DFT results

r2SCAN+rVV10 predicts that the band of the antisymmetric C-H stretch of CH3 bonded to three Mo (the lower in wavenumber of 2 such; one mode per cell) at the reacting site after the step AlMe3 → AlMe2* + Me* on clean (110) surface of molybdenum (1.1 nm² cell) (remark: the product may have lower forms) has a mean bond distance of the stretching bonds of 1.120 Å and a longitudinal interatomic force constant (Cartesian IFC) of the bond of 23.9 eV/Å².
RPBE//r2SCAN+rVV10 predicts that the reaction Co* + 2 Cl* + 2 HNMe2(g) → Co(NMe2)2(g) + 2 HCl(g) at the added Co atom (originally bonded to 4 Cl) on CoCl2(10-14) with a single extra CoCl2 formula unit (1.49 nm² cell) (remark: r2SCAN+rVV10 missed its lab check on which materials etch; its electronic state is in doubt) has an overall ΔE per removed atom of 2.26 eV.